Computed values

Task: estimate the DFT (r2SCAN) result for Al₂Ge₂O₇ (space group C2/c).
Answer: bulk modulus 121 GPa